First-principles data

NaTlSnF6 [P312] by DFT (r2SCAN) -> E$_{hull}$ 23 meV/atom, cohesive energy E$_c$ 3.98 eV atom⁻¹, density 4.59 g/cm^3, formation energy with SOC -2.653 eV atom⁻¹